DFT results

[r2SCAN] BaPo (space group Fm-3m), temperature: 300: κ_L along c at 300 K (r2SCAN-BTE) = 5.59 W m⁻¹ K⁻¹
[r2SCAN] ZnGa2SnP4 (space group I-42m), temperature: 300, grain: 20: κ_L along c at 300 K (r2SCAN-BTE) = 48.78 W m⁻¹ K⁻¹
[r2SCAN] BeAl2S4 (space group I-4), temperature: 300: κ_L along c at 300 K (r2SCAN-BTE) = 27.22 W m⁻¹ K⁻¹
[r2SCAN] BeSiO3 (space group Ibam), temperature: 300: κ_L along c at 300 K (r2SCAN-BTE) = 30.15 W m⁻¹ K⁻¹
[r2SCAN] Lu3YC3 (space group R3c), temperature: 300: κ_L along c at 300 K (r2SCAN-BTE) = 5.05 W m⁻¹ K⁻¹
[r2SCAN] AlMoO4 (space group C2/m), temperature: 300: κ_L along c at 300 K (r2SCAN-BTE) = 22.96 W m⁻¹ K⁻¹
[r²SCAN+rVV10] LiBaN (space group Pca21), temperature: 300: κ_L along c at 300 K (r2SCAN-BTE) = 1.48 W m⁻¹ K⁻¹
[r²SCAN+rVV10] Tl2InGaTe4 (space group I-42m), temperature: 300: κ_L along c at 300 K (r2SCAN-BTE) = 0.80 W m⁻¹ K⁻¹